Computed values

[SCAN] Hf₄Pt₃NiGe₄ in R3m, No. 160, same cell size and shape as Ti₄Pt₃NiGe₄: conduction-band effective mass = 1.18 m_e